Crystal	Symmetry	Functional	Calculated Eg [eV]
CsBiF6	R-3	hybrid DFT (HSE06)	5.31